CCSD(T)//ωB97X-D3(BJ) gives dissociative electron capture by gaseous Ta(SiH<sub>3</sub>)Cl<sub>4</sub> to form the TaCl<sub>4</sub>⁻ anion and neutral SiH<sub>3</sub> (remark: not checked against measurements; a ground state's spin is unsure) a 0 K thermochemical threshold energy of 0.09 eV.
rev-vdW-DF2 predicts that the CH<sub>3</sub>CH(CH<sub>3</sub>)OH* → CH<sub>3</sub>CH(CH<sub>3</sub>)O* + H* step on the (0001) facet of Ru precovered with 2.9 TMM per nm² (1.02 nm² cell, tmm: trimethylenemethane) (remark: this method missed its lab check on clean surfaces' barriers; it binds differently on the clean surface) has a difference in gas-referenced transition-state energy between the covered and clean surfaces (covered − clean) of 0.81 eV.